When substitutional manganese on the aluminum site (MnAl) in alpha-Al2O3 [R-3c] (-1 charge state with 5 unpaired e⁻) is calculated with DFT-r2SCAN, the shortest Mn–O distance around Mn (×3) is 1.98 Å, the stretching force constant between manganese and each of its 3 nearest oxygen atoms is 8.9 eV/Å², the Mn–O distance (4th to 6th nearest O atoms) is 2.21 Å and the k_stretch(Mn–O) for the 4th–6th nearest O is 2.3 eV/Å².

When the metal-to-metal interface of fcc Rh(111) with an interfacial F dose of 12.4 × 10¹⁴ at/cm² (stack order from bottom to top, close-packed directions parallel, twin-related electrodes) is calculated with RPBE (remark: the same calculation in r2SCAN missed its lab check; an idealized interface), the work of separation along the weakest cleavage plane is 0.70 J m-2.

When the reaction [C4H10O3Si]H* + Ru(EtCp)2 → [C4H10O3Si]Ru(EtCp)* + EtCpH (Ru(EtCp)2 = bis(ethylcyclopentadienyl)ruthenium) at a full inhibitor layer of butyltrihydroxysilane (bound by Si(nBu)(OH)3 + NH2* → SiC4H11O3* + NH3; 3.4 per nm²) on amorphous Si3N4 surface with 4.3 NH2 nm⁻² and 4.3 NH nm⁻² (1.16 nm² surface unit cell, gas-phase pressure of 10 Pa) is calculated with transition-state theory on rev-vdW-DF2//r2SCAN+rVV10 (remark: not checked against measurements; its edge-sharing tetrahedra may be unusually reactive; one patch of a glass that a learned potential made; the slab has a lower form; with estimated vibrations), the k_B T² d ln k/dT for the reaction from the adsorbed state at 250 °C is 3.00 eV, the base-10 logarithm of the unimolecular rate constant from the adsorbed state in s⁻¹ at 250 °C is -16.0, the common logarithm of the rate coefficient for the reverse process (per second) at 250 °C is 6.6, the activation energy from the local Arrhenius slope for gaseous product desorption at 250 °C is 0.69 eV, the log10 of the rate coefficient for desorption of the gaseous product in s⁻¹ at 250 °C is 9.3 and the lg of the reactive collision probability at the surface at 250 °C is -27.0.

We ran r2SCAN+rVV10 on a pseudomorphic Pd film on Pt(100) (remark: this method missed its lab check on wetting; the program warned about an electronic state) and found that its burial energy per atom of the first monolayer, below the substrate's top layer is 0.12 eV.

We ran r2SCAN ΔSCF on r2SCAN+rVV10 geometries on a C atom (in C6H10; bonded to 2 C, and to Si of the surface) of reacted 3-hexyne (inserted into a surface Si-O bond) on dried amorphous SiO2, with strained, exposed Si and 1.4 free OH per nm² (coverage 0.69 per nm²) (remark: its lab check passed, but had no case like this; one small patch, and a learned potential made the glass; the surface is metastable, as it has a lower form; other products may be lower) and found that its carbon 1s ionisation energy referred to the adsorbate-free surface's vacuum level after calibration against a single measured line is 289.28 eV.

When the reaction B2H6(g) → BH3* + BH3(g) (dissociative adsorption) at the two atoms of one dimer (bare Ge and bare Ge) on otherwise H-covered Si(001)-2×1, with its top layer of Ge (2.36 nm² cell) is calculated with ωB97M-V//r2SCAN+rVV10 with a CCSD(T) cluster correction (remark: r2SCAN+rVV10 missed its lab check on barriers; the products lie above the transition state; the saddle covers only part of the step), the energy barrier measured from the adsorbed state is 0.60 eV, the ΔE_TS with reactants at infinite separation as reference is 0.24 eV and the overall reaction barrier, maximum energy rise from any state to a subsequent state, including product desorption is 0.71 eV.

We ran PBEsol ΔSCF on r2SCAN+rVV10 geometries on a Hf atom (in Cl3Hf; bonded to 3 Cl, and to 4 Mo of the surface) of the adsorbed product of the step HfCl4 → HfCl3* + Cl* on Mo(110) (clean surface) (0.89 nm⁻² coverage) (remark: its lab check passed, but had no case like this; its calibration, in a metal, may not carry over; the product may have lower forms; less sure for a transition metal in a compound) and found that its Fermi-referenced Hf 4f7/2 XPS binding energy calibrated to a single measured peak is 15.31 eV.

When gaseous CoCp(CNMe) (name: (cyclopentadienyl)(methyl isocyanide)cobalt) is calculated with binary-encounter-Bethe (BEB) theory on Hartree-Fock orbitals with an ωB97M-V threshold (remark: not checked against measurements; Hartree-Fock's electronic state may differ from DFT's), the maximum of the total ionization cross section σ_ion(E) for electron collisions is 19.8 Å² and the electron energy at the ionization cross section maximum is 79 eV.

When an O atom (neighbours Ga at 1.91 Å (which has 5 O), In at 2.11 Å (5 O), In at 2.15 Å (6 O); 2.41 Å from the defect) at an O vacancy (charge 0; the missing O was bonded to 1 In and 3 Ga; nearest metals Ga at 1.8 Å, Ga at 2.3 Å, Ga at 2.3 Å, In at 2.4 Å and Ga at 3.6 Å) in InGaZnO4 (amorphous) is calculated with LAK ΔSCF on r2SCAN geometries (remark: not checked against measurements; a learned potential made the glass; it may ionize in a larger cell), the O 1s chemical shift in binding energy, referenced to the average of all O sites in the defect-free film is -0.53 eV.

We ran transition-state theory on HSE06-D3(BJ)//r2SCAN+rVV10 on the etch step *HfCl + HCl(g) → *HfCl-Cl + H (on 1 O) (HCl splitting its H-Cl bond; once the site has reacted with 1 HCl) on clean monoclinic HfO2(001) surface (A = 1.06 nm² per surface cell) (remark: not checked against measurements; the surface is metastable, as it has a lower form) and found that its log10 of the reaction rate per free site (s⁻¹) from the gas at 1 Torr and 250 °C is 4.4, its log10 of the reaction rate per free site (s⁻¹) from the gas at 1 Torr and 600 °C is 3.7, its base-10 logarithm of the forward rate constant in s⁻¹ at 25 °C, with the adsorbed state as the initial state is 11.1, its base-10 logarithm of the forward rate constant in s⁻¹ at 250 °C, with the adsorbed state as the initial state is 11.4 and its base-10 logarithm of the forward rate constant in s⁻¹ at 600 °C, with the adsorbed state as the initial state is 11.5.

When an O vacancy near the interface of a-HfO2 on ML WSe2 (a-HfO2, distance to interface 2: 4.2 Å, site coordination: 3 Hf, E_F = E_VBM(ML WSe2), reference: O2 molecule) is calculated with HISS (remark: one site in one model; not converged with the cell's size; not checked against measurements), the E_form(q = 0) is 6.58 eV.

When the band of the twist of SiH2 bonded to two Ge (one mode per cell) at the reacting site after the step SiH2(g) → SiH2* (at the two atoms of one dimer (bare Ge and bare Ge)) on clean Si(001)-2×1 (2.4 nm² cell) is calculated with r2SCAN+rVV10 (remark: the product may have lower forms), the ν̃_harm is 551 cm^-1 and the harmonic freq. (deuterated, H → D) is 394 cm^-1.